Crystal, Symmetry, Functional, Magnitude of the HSE06 bandgap deformation potential a_V [eV]
ScO2, C2/m, derived from HSE06 under pressure (with r²SCAN+rVV10's cells and pressures), 2.29